DFT results

wurtzite CdSe (P63mc) (at 2 GPa) was studied in TASK, where its theoretical electronic band gap equals 2.10 eV. When CdSe (hexagonal, P63mc) at ambient pressure is measured, the band gap is 1.7 eV.